First-principles data

crystal, symmetry, system, functional, result, experimental value
CdAs2, "I4_122, No. 98", temperature: 300, "self-consistent phonons (a learned potential corrected by r2SCAN+rVV10, on DFT's structure as the potential relaxed it when warm)", "lowest static mode wavenumber in the superlattice at 300 K from SCPH using an r2SCAN-corrected machine-learned force field 25 cm-1; lowest static phonon frequency among unit-cell-doubling modes at 300 K from SCPH using an r²SCAN-corrected interatomic potential 25 cm-1; static frequency of the lowest Γ-point optical phonon at 300 K from SCPH with an r2SCAN-corrected potential 48 cm-1; lowest optical phonon frequency at q = 0 in the static limit, if the mode is polar, at 300 K from SCPH with a machine-learned potential corrected to r2SCAN 48 cm-1; anharmonicity measure σ at 300 K from SCPH with an r2SCAN+rVV10-corrected potential 0.22; volume at 300 K from SCPH with an r2SCAN-corrected machine-learned potential 25.08 Å^3/atom", -
B-Ta2O5, -, -, "r2SCAN, quasi-harmonic to first order", r²SCAN orientation-averaged coefficient of linear thermal expansion at 300 K 3.2 ×10⁻⁶ K⁻¹; average linear thermal expansion coefficient from 300 to 1000 K calculated with r2SCAN 4.3 ×10⁻⁶ K⁻¹; average Grüneisen parameter at 300 K (r2SCAN) 0.49; constant-volume thermal pressure coefficient at 300 K from the r2SCAN functional 1.25 MPa/K, "Ta2O5 (phase not stated): linear thermal expansion coefficient 0.8 10⁻⁶/K (273 to 673 K, read from graph)"